According to PET-OMat-S (machine-learned potential), CaRu2GeAs in I4mm ((100)-plane biaxial strain: -0.5%) has an energy relative to the unstrained cell of 0.561 meV/atom and a mean in-plane stress, positive in tension of -0.989 GPa.

At the r²SCAN level, Al2BP2As in I-4m2 (under biaxial strain of -2.4% in the (001) plane, other dimensions fixed) shows an energy relative to the unstrained cell of 15.20 meV/atom and a mean in-plane stress, positive in tension of -5.848 GPa.

At the OFR2 level, Hf3Fe2Ni in P4/mmm (+3% axial strain in the [100] direction) (remark: doubtful) shows an energy relative to the unstrained cell of 9.820 meV/atom.

At the DFT-LDA level, B1 AlN (shear strain of +3.6% between the [110] and [001] directions) shows an energy relative to the unstrained cell of 10.56 meV/atom and a shear stress of 11.59 GPa.

According to PET-MAD-S 1.6 (machine-learned potential), ordered Mg0.5Zn0.5Te in P-4m2 (+2.4% uniaxial deformation along [001], cell otherwise fixed) has an energy relative to the unstrained cell of 3.293 meV/atom and a uniaxial stress, positive in tension of 1.398 GPa.

According to PET-MAD-S 1.6 (machine-learned potential), A15 V3Ga (under biaxial strain of +3% in the (001) plane, other dimensions fixed) has an energy relative to the unstrained cell of 23.90 meV/atom and a mean in-plane stress, positive in tension of 9.231 GPa.

According to rMS-RPBEl, ordered CsLaS0.5Se1.5 in P3m1 (under biaxial strain of +1.5% in the (0001) plane, other dimensions fixed) has an energy relative to the unstrained cell of 3.497 meV/atom and a mean in-plane stress, positive in tension of 1.073 GPa.

At the r2SCAN+rVV10 level, ordered PbS0.4Se0.4Te0.2 in R3m (+1% axial strain in the [0001] direction) shows an energy relative to the unstrained cell of 0.427 meV/atom and a uniaxial stress, positive in tension of 0.483 GPa.

At the GGA-PBEsol level, ordered Mg0.25Cd0.25Zn0.5S in I-42m (-1.5% axial strain in the [110] direction) shows an energy relative to the unstrained cell of 1.089 meV/atom and a uniaxial stress, positive in tension of -1.096 GPa.

At the r²SCAN level, A-type La2O3 (shear strain of +1.8% between the [1-100] and [0001] directions) shows an energy relative to the unstrained cell of 1.069 meV/atom and a shear stress of 1.161 GPa.

According to r²SCAN, ZnGa2STe2Se in P1 (under biaxial strain of +1.6% in the (100) plane, other dimensions fixed) has an energy relative to the unstrained cell of 4.028 meV/atom and a mean in-plane stress, positive in tension of 1.456 GPa.

According to DFT-LDA, Cs2YbCl4 in I4/mmm ((001)-plane biaxial strain: +1.5%) has an energy relative to the unstrained cell of 2.614 meV/atom and a mean in-plane stress, positive in tension of 0.843 GPa.

According to DFT-LDA, CsKPdCl4 in Pmmm ((001)-plane biaxial strain: -1.5%) has an energy relative to the unstrained cell of 1.581 meV/atom and a mean in-plane stress, positive in tension of -0.585 GPa.

According to GGA-PBEsol, cubic CsCaBr3 (-0.5% axial strain in the [001] direction) has an energy relative to the unstrained cell of 0.162 meV/atom and a uniaxial stress, positive in tension of -0.244 GPa.

According to rSCAN, Mg3BN3 in P4/mmm (shear strain of +2.4% between the [110] and [001] directions) has an energy relative to the unstrained cell of 0.577 meV/atom and a shear stress of 0.737 GPa.

At the PET-OMat-S (machine-learned potential) level, Ba4ZnCd in Cmmm (-4.5% biaxial strain in the (001) plane) shows an energy relative to the unstrained cell of 18.55 meV/atom and a mean in-plane stress, positive in tension of -1.533 GPa.

According to SevenNet-l3i5 (machine-learned potential), ordered Ga0.5Al0.5N in Cm (+2.25% uniaxial deformation along [100], cell otherwise fixed) has an energy relative to the unstrained cell of 5.480 meV/atom and a uniaxial stress, positive in tension of 6.906 GPa.

At the PET-OMAD-S (machine-learned potential) level, Au3Cu in Pm-3m (-4.5% uniaxial strain along [111]) shows an energy relative to the unstrained cell of 12.20 meV/atom and a uniaxial stress, positive in tension of -5.579 GPa.

At the MACE-MPA-0 (machine-learned potential) level, ordered Cd0.25Hg0.25Zn0.5Se in P-42m (shear strain of +3% between the [110] and [001] directions) shows an energy relative to the unstrained cell of 1.891 meV/atom and a shear stress of 0.750 GPa.

At the r2SCAN+SOC level, AgAlTe2 in Pmn21 ((100)-plane biaxial strain: +1.6%) shows an energy relative to the unstrained cell of 3.519 meV/atom and a mean in-plane stress, positive in tension of 1.107 GPa.

According to r2SCAN+rVV10, PbSnSSe in R3m (+1.6% axial strain in the [1-100] direction) has an energy relative to the unstrained cell of 0.228 meV/atom and a uniaxial stress, positive in tension of 0.387 GPa.

At the r²SCAN level, RbScGeCl6 in P312 ((10-10)-plane biaxial strain: -1.5%) shows an energy relative to the unstrained cell of 0.691 meV/atom and a mean in-plane stress, positive in tension of -0.236 GPa.

According to r²SCAN, zincblende Si0.5Ge0.5 (shear strain of +1.5% between the [001] and [110] directions) has an energy relative to the unstrained cell of 1.165 meV/atom and a shear stress of 1.166 GPa.

At the CHGNet 0.3.0+D3(BJ) (machine-learned potential) level, RbKZnSn in P21/m (+3.6% biaxial strain in the (001) plane) (remark: doubtful: it relaxed to a cell whose proportions differ from the given one's by over 8%) shows an energy relative to the unstrained cell of 1.579 meV/atom and a mean in-plane stress, positive in tension of 0.187 GPa.

At the PET-OMat-S (machine-learned potential) level, Co4CuAgAl2 in Cmmm (+4.5% biaxial strain in the (001) plane) shows an energy relative to the unstrained cell of 30.52 meV/atom and a mean in-plane stress, positive in tension of 8.581 GPa.

At the GGA-PBEsol level, Sr2Ga2Al2TeS7 in Cm (+1.2% uniaxial strain along [100]) shows an energy relative to the unstrained cell of 0.505 meV/atom and a uniaxial stress, positive in tension of 0.558 GPa.

According to PET-OMat-S (machine-learned potential), OsGa3 in P42/mnm ((001)-plane biaxial strain: +2.4%) has an energy relative to the unstrained cell of 11.88 meV/atom and a mean in-plane stress, positive in tension of 4.226 GPa.

At the rVV10 level, Ge3S5Se in Cm (+1% biaxial strain in the (001) plane) shows an energy relative to the unstrained cell of 0.929 meV/atom and a mean in-plane stress, positive in tension of 0.698 GPa.

According to DFT-LDA, Pb2MgSnTe4 in R3m (+1% biaxial strain in the (11-20) plane) has an energy relative to the unstrained cell of 1.585 meV/atom and a mean in-plane stress, positive in tension of 0.854 GPa.

At the SevenNet-0 (machine-learned potential) level, MnGa2S4 in I-4 (+1.5% biaxial strain in the (001) plane) shows an energy relative to the unstrained cell of 1.374 meV/atom and a mean in-plane stress, positive in tension of 0.646 GPa.

At the GFN1-xTB (tight binding) level, TiSi3C4 in P3m1 (+0.8% axial strain in the [1-100] direction) shows an energy relative to the unstrained cell of 0.663 meV/atom and a uniaxial stress, positive in tension of 2.357 GPa.

At the SevenNet-l3i5 (machine-learned potential) level, Ta6C5 in C2/m ((001)-plane biaxial strain: -1%) shows an energy relative to the unstrained cell of 2.518 meV/atom and a mean in-plane stress, positive in tension of -3.327 GPa.